formula, symmetry, functional, result
La2OsFeSi4, Amm2, r²SCAN, density of states within about 0.2 eV of the Fermi level 0.512 states/eV per atom
trigonal NbCrSi3C5, "P3m1, no. 156", vdW-DF-C09, density of states within about 0.2 eV of the Fermi level 0.340 states/eV per atom; spin polarisation near the Fermi level 18.61 %; largest spin moment on one atom 1.319 μB